Ag₃LiCl₄ (I-42m) by HISS+SOC -> calculated band gap 4.01 eV
VFe2Pt3 (P4/mmm) by HSE06 -> calculated band gap 0.00 eV
Cu₂MgSiSSe₃ (010) surface (Cm), 7.9-Å-thick slab by SCAN+rVV10 -> calculated band gap 2.02 eV
LaCaPTe (R3m) by HSE12 -> calculated band gap 1.58 eV
GaAuTe₃ (010) surface (P-1), 12.8-Å-thick slab by HSE06 -> calculated band gap 0.37 eV
TaCoAl2 (P4/mmm), (110) surface, 12.0 Å film by HSE06 -> calculated band gap 0.00 eV
La₂CaP, (11-20) surface slab, ≈8-Å-thick layer with the outermost Ca substituted by Sr, indices in the ordered crystal's lattice basis by HSE12s+SOC -> calculated band gap 0.00 eV
CuC4N2H4Cl2 (C2/m), sheet, 3 layers by r²SCAN+D3(BJ) -> calculated band gap 1.11 eV